* NiAl35As36 (P-3m1): r2SCAN volume 18 Å³/atom